Computed values

RPBE//rev-vdW-DF2 run on CH₃C(ads) → CH₂C(ads) + H(ads) on the Ru(0001) surface (remark: not checked against measurements) finished: reaction energy (each species adsorbed separately) = 0.08 eV